{"formula": "tetragonal HfGeTe", "sg": "P4/nmm, tetragonal", "case": "positive charge carriers (holes)", "xc": "HSE06+SOC", "thermopower at 900 K for a doping level of 1e+18 cm⁻³ [uV/K]": -1, "thermopower at 900 K for a doping level of 1e+19 cm⁻³ [uV/K]": -1, "thermopower at 900 K for a doping level of 1e+20 cm⁻³ [uV/K]": -1}
{"formula": "hexagonal sodium selenide (Na2Se2)", "sg": "P63/mmc, hexagonal", "case": "positive charge carriers (holes)", "xc": "r2SCAN+SOC", "remark": "The undoped crystal's own electrons and holes change the coefficient by 10 μV/K or more up to 10¹⁸ per cm³ at 600 K and up to 10¹⁹ at 900 K, and the second set's often at heavier doping and lower temperature too. Those values, of which some even have their sign reversed, hang on the gap, and on giving electrons and holes the same relaxation time. r2SCAN usually makes a gap too narrow. HSE06 gives these bands a gap of 1.27 eV", "thermopower at 900 K for a doping level of 1e+18 cm⁻³ [uV/K]": -32}
{"formula": "rhombohedral ordered BiSbTe1.5Se1.5", "sg": "R3m, rhombohedral", "case": "positive charge carriers (holes)", "xc": "r2SCAN+SOC", "remark": "The undoped crystal's own electrons and holes change the coefficient by 10 μV/K or more up to 10¹⁹ per cm³ at 300 K, up to 10²⁰ at 600 K and up to 10²⁰ at 900 K, and the second set's often at heavier doping and lower temperature too. Those values hang on the gap, and on giving electrons and holes the same relaxation time. r2SCAN usually makes a gap too narrow. HSE06 gives these bands a gap of 0.06 eV", "thermopower at 900 K for a doping level of 1e+18 cm⁻³ [uV/K]": 36, "thermopower at 900 K for a doping level of 1e+19 cm⁻³ [uV/K]": 56}
{"formula": "Ca3Al2Si2", "sg": "Immm", "case": "holes", "xc": "HSE06+SOC", "thermopower at 900 K for a doping level of 1e+20 cm⁻³ [uV/K]": -2}
{"formula": "orthorhombic CoSbS", "sg": "Pbca, orthorhombic", "case": "conduction electrons", "xc": "r2SCAN+SOC", "remark": "The undoped crystal's own electrons and holes change the coefficient by 10 μV/K or more up to 10¹⁹ per cm³ at 600 K and up to 10²⁰ at 900 K, and the second set's often at heavier doping and lower temperature too. Those values hang on the gap, and on giving electrons and holes the same relaxation time. r2SCAN usually makes a gap too narrow", "thermopower at 900 K for a doping level of 1e+18 cm⁻³ [uV/K]": -76}
{"formula": "jeremejevite (Al6(BO3)5F3)", "case": "conduction electrons", "xc": "HSE06+SOC", "thermopower at 900 K for a doping level of 1e+21 cm⁻³ [uV/K]": -32}
{"formula": "Sb2Te2Se", "sg": "R3m", "case": "electrons", "xc": "HSE06+SOC", "thermopower at 900 K for a doping level of 1e+18 cm⁻³ [uV/K]": -16}
{"formula": "8H-ZnS", "sg": "P63mc, hexagonal", "case": "positive charge carriers (holes)", "xc": "HSE06+SOC", "thermopower at 900 K for a doping level of 1e+18 cm⁻³ [uV/K]": 723, "thermopower at 900 K for a doping level of 1e+19 cm⁻³ [uV/K]": 525, "thermopower at 900 K for a doping level of 1e+21 cm⁻³ [uV/K]": 153}
{"formula": "rhombohedral Ge3As2Te6", "sg": "R3m, rhombohedral", "case": "conduction electrons", "xc": "r2SCAN+SOC", "remark": "The undoped crystal's own electrons and holes change the coefficient by 10 μV/K or more up to 10²⁰ per cm³ at 300 K, up to 10²⁰ at 600 K and up to 10²¹ at 900 K, and the second set's often at heavier doping and lower temperature too. Those values, of which some even have their sign reversed, hang on the overlap, and on giving electrons and holes the same relaxation time. r2SCAN can close a real gap. HSE06 gives these bands no gap", "thermopower at 900 K for a doping level of 1e+20 cm⁻³ [uV/K]": 8, "thermopower at 900 K for a doping level of 1e+21 cm⁻³ [uV/K]": -61}
{"formula": "hexagonal yttrium aluminum carbide (YAl3C3)", "sg": "P63/mmc, hexagonal", "case": "positive charge carriers (holes)", "xc": "r2SCAN+SOC", "remark": "The undoped crystal's own electrons and holes change the coefficient by 10 μV/K or more up to 10¹⁸ per cm³ at 300 K, up to 10¹⁹ at 600 K and up to 10²⁰ at 900 K, and the second set's often at heavier doping and lower temperature too. Those values, of which some even have their sign reversed, hang on the gap, and on giving electrons and holes the same relaxation time. r2SCAN usually makes a gap too narrow. HSE06 gives these bands a gap of 0.60 eV", "thermopower at 900 K for a doping level of 1e+19 cm⁻³ [uV/K]": -20}
{"formula": "Aurivillius-phase Bi2W2O9", "sg": "Pbcn, orthorhombic", "case": "conduction electrons", "xc": "r2SCAN+SOC", "thermopower at 900 K for a doping level of 1e+18 cm⁻³ [uV/K]": -702, "thermopower at 900 K for a doping level of 1e+19 cm⁻³ [uV/K]": -504, "thermopower at 900 K for a doping level of 1e+20 cm⁻³ [uV/K]": -308, "thermopower at 900 K for a doping level of 1e+21 cm⁻³ [uV/K]": -138}
{"formula": "Ba2CaC6O6N6", "sg": "R-3", "case": "holes", "xc": "HSE06+SOC", "remark": "The holes are so heavy that they may hop rather than move in bands, which the calculation assumes", "thermopower at 900 K for a doping level of 1e+18 cm⁻³ [uV/K]": 835, "thermopower at 900 K for a doping level of 1e+19 cm⁻³ [uV/K]": 637, "thermopower at 900 K for a doping level of 1e+20 cm⁻³ [uV/K]": 438, "thermopower at 900 K for a doping level of 1e+21 cm⁻³ [uV/K]": 238}
{"formula": "Pb2ZrTiO6", "sg": "I4mm", "case": "electrons", "xc": "HSE06+SOC", "thermopower at 900 K for a doping level of 1e+18 cm⁻³ [uV/K]": -530, "thermopower at 900 K for a doping level of 1e+19 cm⁻³ [uV/K]": -336, "thermopower at 900 K for a doping level of 1e+20 cm⁻³ [uV/K]": -175, "thermopower at 900 K for a doping level of 1e+21 cm⁻³ [uV/K]": -111}
{"formula": "Bi4Te3Se3", "sg": "Cm", "case": "electrons", "xc": "r2SCAN+SOC", "remark": "The undoped crystal's own electrons and holes change the coefficient by 10 μV/K or more up to 10¹⁸ per cm³ at 300 K, up to 10¹⁹ at 600 K and up to 10²⁰ at 900 K, and the second set's often at heavier doping and lower temperature too. Those values hang on the gap, and on giving electrons and holes the same relaxation time. r2SCAN usually makes a gap too narrow. HSE06 gives these bands a gap of 0.21 eV", "thermopower at 900 K for a doping level of 1e+18 cm⁻³ [uV/K]": -19}
{"formula": "tetragonal ordered GeTe0.8Se0.2", "sg": "I4/mmm, tetragonal", "case": "conduction electrons", "xc": "HSE06+SOC", "thermopower at 900 K for a doping level of 1e+19 cm⁻³ [uV/K]": 4}
{"formula": "trigonal barium bismuth magnesium oxide (Ba3Bi2MgO9)", "sg": "P-3m1, trigonal", "case": "positive charge carriers (holes)", "xc": "HSE06+SOC", "thermopower at 900 K for a doping level of 1e+18 cm⁻³ [uV/K]": -294, "thermopower at 900 K for a doping level of 1e+19 cm⁻³ [uV/K]": 372, "thermopower at 900 K for a doping level of 1e+20 cm⁻³ [uV/K]": 470, "thermopower at 900 K for a doping level of 1e+21 cm⁻³ [uV/K]": 278}
{"formula": "monoclinic Ba3Si4P6", "sg": "P21/m, monoclinic", "case": "positive charge carriers (holes)", "xc": "r2SCAN+SOC", "remark": "The undoped crystal's own electrons and holes change the coefficient by 10 μV/K or more up to 10¹⁹ per cm³ at 900 K, and the second set's often at heavier doping and lower temperature too. Those values hang on the gap, and on giving electrons and holes the same relaxation time. r2SCAN usually makes a gap too narrow. HSE06 gives these bands a gap of 1.08 eV", "thermopower at 900 K for a doping level of 1e+18 cm⁻³ [uV/K]": 19}
{"formula": "orthorhombic scandium rhodium silicide (ScRhSi2)", "sg": "Pnma, orthorhombic", "case": "conduction electrons", "xc": "r2SCAN+SOC", "remark": "The undoped crystal's own electrons and holes change the coefficient by 10 μV/K or more up to 10²¹ per cm³ at 300 K, up to 10²¹ at 600 K and up to 10²¹ at 900 K, and the second set's often at heavier doping and lower temperature too. Those values, of which some even have their sign reversed, hang on the overlap, and on giving electrons and holes the same relaxation time. HSE06 gives these bands no gap", "thermopower at 900 K for a doping level of 1e+19 cm⁻³ [uV/K]": 9, "thermopower at 900 K for a doping level of 1e+20 cm⁻³ [uV/K]": 9}
{"formula": "monoclinic barium fluoride (BaF4)", "sg": "P21/m, monoclinic", "case": "positive charge carriers (holes)", "xc": "HSE06+SOC", "thermopower at 900 K for a doping level of 1e+18 cm⁻³ [uV/K]": 856, "thermopower at 900 K for a doping level of 1e+19 cm⁻³ [uV/K]": 657, "thermopower at 900 K for a doping level of 1e+20 cm⁻³ [uV/K]": 459, "thermopower at 900 K for a doping level of 1e+21 cm⁻³ [uV/K]": 259}
{"formula": "CaIrIn4", "sg": "Pmma", "case": "electrons", "xc": "HSE06+SOC", "thermopower at 900 K for a doping level of 1e+18 cm⁻³ [uV/K]": 4, "thermopower at 900 K for a doping level of 1e+19 cm⁻³ [uV/K]": 4, "thermopower at 900 K for a doping level of 1e+20 cm⁻³ [uV/K]": 4, "thermopower at 900 K for a doping level of 1e+21 cm⁻³ [uV/K]": 8}
{"formula": "monoclinic Cu2Te2Se5", "sg": "C2/m, monoclinic", "case": "conduction electrons", "xc": "r2SCAN+SOC", "remark": "The undoped crystal's own electrons and holes change the coefficient by 10 μV/K or more up to 10²⁰ per cm³ at 300 K, up to 10²¹ at 600 K and up to 10²¹ at 900 K, and the second set's often at heavier doping and lower temperature too. Those values, of which some even have their sign reversed, hang on the overlap, and on giving electrons and holes the same relaxation time. r2SCAN can close a real gap", "thermopower at 900 K for a doping level of 1e+20 cm⁻³ [uV/K]": 4}
{"formula": "MgZn4Se5", "sg": "P3m1", "case": "electrons", "xc": "r2SCAN+SOC", "thermopower at 900 K for a doping level of 1e+18 cm⁻³ [uV/K]": -386, "thermopower at 900 K for a doping level of 1e+19 cm⁻³ [uV/K]": -198, "thermopower at 900 K for a doping level of 1e+20 cm⁻³ [uV/K]": -72}
{"formula": "rucklidgeite (PbBi2Te4)", "case": "conduction electrons", "xc": "r2SCAN+SOC", "remark": "The undoped crystal's own electrons and holes change the coefficient by 10 μV/K or more up to 10¹⁸ per cm³ at 300 K, up to 10¹⁹ at 600 K and up to 10²⁰ at 900 K, and the second set's often at heavier doping and lower temperature too. Those values, of which some even have their sign reversed, hang on the gap, and on giving electrons and holes the same relaxation time. r2SCAN usually makes a gap too narrow. HSE06 gives these bands a gap of 0.11 eV", "thermopower at 900 K for a doping level of 1e+19 cm⁻³ [uV/K]": 19}
{"formula": "ZrSe5", "sg": "Cmcm", "case": "holes", "xc": "HSE06+SOC", "thermopower at 900 K for a doping level of 1e+18 cm⁻³ [uV/K]": -13}
{"formula": "trigonal ordered Hg0.5Cd0.5Se", "sg": "P3m1, trigonal", "case": "positive charge carriers (holes)", "xc": "HSE06+SOC", "thermopower at 900 K for a doping level of 1e+18 cm⁻³ [uV/K]": -134, "thermopower at 900 K for a doping level of 1e+19 cm⁻³ [uV/K]": 388, "thermopower at 900 K for a doping level of 1e+20 cm⁻³ [uV/K]": 260, "thermopower at 900 K for a doping level of 1e+21 cm⁻³ [uV/K]": 112}
{"formula": "delafossite SmCuO2", "case": "positive charge carriers (holes)", "xc": "HSE06", "thermopower at 900 K for a doping level of 1e+18 cm⁻³ [uV/K]": 854, "thermopower at 900 K for a doping level of 1e+19 cm⁻³ [uV/K]": 656, "thermopower at 900 K for a doping level of 1e+20 cm⁻³ [uV/K]": 458, "thermopower at 900 K for a doping level of 1e+21 cm⁻³ [uV/K]": 258}
{"formula": "3R-CaGe2", "case": "positive charge carriers (holes)", "xc": "HSE06+SOC", "thermopower at 900 K for a doping level of 1e+18 cm⁻³ [uV/K]": -48, "thermopower at 900 K for a doping level of 1e+19 cm⁻³ [uV/K]": -48, "thermopower at 900 K for a doping level of 1e+20 cm⁻³ [uV/K]": -43, "thermopower at 900 K for a doping level of 1e+21 cm⁻³ [uV/K]": 21}
{"formula": "hexagonal barium scandium telluride (Ba3ScTe5)", "sg": "P63/mcm, hexagonal", "case": "conduction electrons", "xc": "HSE06+SOC", "thermopower at 900 K for a doping level of 1e+21 cm⁻³ [uV/K]": 9}
{"formula": "cubic Cs2CdFe(CN)6", "sg": "Fm-3m, cubic", "case": "conduction electrons", "xc": "HSE06+SOC", "thermopower at 900 K for a doping level of 1e+18 cm⁻³ [uV/K]": -593, "thermopower at 900 K for a doping level of 1e+19 cm⁻³ [uV/K]": -396, "thermopower at 900 K for a doping level of 1e+20 cm⁻³ [uV/K]": -217, "thermopower at 900 K for a doping level of 1e+21 cm⁻³ [uV/K]": -139}
{"formula": "vacancy-ordered double perovskite Cs2PtI6", "case": "positive charge carriers (holes)", "xc": "HSE06+SOC", "thermopower at 900 K for a doping level of 1e+18 cm⁻³ [uV/K]": 366, "thermopower at 900 K for a doping level of 1e+19 cm⁻³ [uV/K]": 573, "thermopower at 900 K for a doping level of 1e+20 cm⁻³ [uV/K]": 382, "thermopower at 900 K for a doping level of 1e+21 cm⁻³ [uV/K]": 190}
{"formula": "C3H3KO3", "sg": "P21/c", "case": "electrons", "xc": "r2SCAN+SOC", "thermopower at 900 K for a doping level of 1e+18 cm⁻³ [uV/K]": -761, "thermopower at 900 K for a doping level of 1e+19 cm⁻³ [uV/K]": -562, "thermopower at 900 K for a doping level of 1e+20 cm⁻³ [uV/K]": -364, "thermopower at 900 K for a doping level of 1e+21 cm⁻³ [uV/K]": -172}
{"formula": "WMo2Te4Se2", "sg": "P3m1", "case": "electrons", "xc": "r2SCAN+SOC", "remark": "The undoped crystal's own electrons and holes change the coefficient by 10 μV/K or more up to 10¹⁸ per cm³ at 600 K and up to 10¹⁹ at 900 K, and the second set's often at heavier doping and lower temperature too. Those values hang on the gap, and on giving electrons and holes the same relaxation time. r2SCAN usually makes a gap too narrow. HSE06 gives these bands a gap of 0.71 eV", "thermopower at 900 K for a doping level of 1e+21 cm⁻³ [uV/K]": -85}